Computed values

compound & symmetry & system & method & remark & resonant frequency of phonon–defect scattering [THz] \\
\hline
3C-SiC & - & Fe substitutional on C (Fe_{C}), net charge +2 e, 2 unpaired e⁻, Fe relaxed off-site as in an interstitial-vacancy complex & r2SCAN + T-matrix & not checked against measurements; the defect's scattering is probably a little low; a weak resonance can come from the cell's size; leaves out scattering by the defect's spin or reorientation & 4.0 \\
wurtzite AlN & P63mc & S on N's site, charge +1 & r2SCAN + T-matrix & not checked against measurements; the defect's scattering is probably a little low; a weak resonance can come from the cell's size & 5.2 \\
diamond cubic Si & - & substitutional Ta atom (Ta_{Si}), neutral charge state with 1 unpaired electron & r2SCAN + T-matrix & not checked against measurements; leaves out scattering by the defect's spin or reorientation; rough, as its electronic state depends on the k-points; sensitive to a small gap between the defect's levels & 1.9 \\
C & Fd-3m & Sc on C's site, charge -1 & r2SCAN + T-matrix & not checked against measurements & 4.9 \\
β-Si3N4 & - & Pt substitutional on Si (Pt_{Si}), defect charge -4, Pt relaxes away from the ideal site & HSE06 (partly with r2SCAN force constants) + T-matrix & not checked against measurements; the defect's scattering is probably a little low; a weak resonance can come from the cell's size; this method makes the pure crystal's conductivity far too high & 2.3 \\
rhombohedral GaInZnO4 & R3m & Au substitutional on Ga (Au_{Ga}), ordered structure, neutral charge state & PBEsol (partly with r2SCAN force constants) + T-matrix & not checked against measurements; the real, disordered material conducts heat much less well & 1.4 \\